Computed values

Within r²SCAN molecular dynamics, the recoil ejection of Cl from the surface of Mo(110), with half a layer of O in threefold hollows (2×1), then modified (added Cl: 3.6 per nm²) (kick along the outward normal to the Cl atom, which has 3 Cl-Mo bonds to the surface and is outermost, 1.12 nm² cell at 0 K, one trajectory after a recoil of 4.289 eV) is found to have a restoring force F acting on the recoiling Cl atom at 10.69 fs of 2.12 eV/Å, a restoring force F acting on the recoiling Cl atom at 23.83 fs of 2.06 eV/Å, a restoring force F acting on the recoiling Cl atom at 40.06 fs of 1.48 eV/Å, a restoring force F acting on the recoiling Cl atom at 58.06 fs of 0.89 eV/Å and a restoring force F acting on the recoiling Cl atom at 82.06 fs of 0.37 eV/Å.